When monoclinic MnFe$_{3}$O$_{8}$ in C2/m is calculated with r²SCAN, the volume is 9.4 Å³ per atom.
When Li4Pt5O12 in C2/c is calculated with r²SCAN, the Bader charge of O is -0.96 e.
When spinel Ni$_{2}$GeO$_{4}$ is calculated with r²SCAN+U, the net magnetic moment is 0.00 μB per atom.
We ran r²SCAN+U on Ni2TiO4 in Cmmm and found that its largest altermagnetic splitting is 0.37 eV, its mean altermagnetic splitting is 0.073 eV and its lead of the best altermagnetic order over the best other is 0.1 meV per magnetic atom.
We ran r²SCANh on tetragonal La$_{2}$PdPtBi$_{2}$ in I$\bar{4}$2d and found that its volume is 27.6 Å³ per atom.
When monoclinic Sr$_{2}$B$_{2}$O$_{5}$ in P2$_{1}$ is calculated with GGA-PBE, the formation energy is -2.80 eV per atom.
We ran r²SCAN on orthorhombic K$_{2}$VAsO$_{5}$ in Pmc2$_{1}$ and found that its formation energy is -2.16 eV per atom.
We ran r²SCAN on monoclinic NaLiSiO$_{3}$ in Cc and found that its volume is 11.1 Å³ per atom.
When Cs2CuSb in P3121 is calculated with HSEsol, the theoretical least direct gap is 1.77 eV, the density is 4.69 g/cm³ and the energy above competing phases is 42 meV/atom.
When monoclinic Na$_{4}$MgGe$_{2}$Se$_{6}$ in C2 is calculated with r²SCAN, the formation energy is -1.05 eV per atom.
We ran r²SCAN on orthorhombic V$_{3}$MoIr$_{2}$B$_{4}$ in Pmm2 and found that its shear modulus is 169 GPa and its Young's modulus is 428 GPa.
We ran r²SCANh on rhombohedral NaInO$_{2}$ in R$\bar{3}$m and found that its theoretical least direct gap is 3.61 eV, its density is 5.75 g/cm³ and its energy above competing phases is -175 meV/atom. As measured, it has a band gap of 3.9 eV (powder).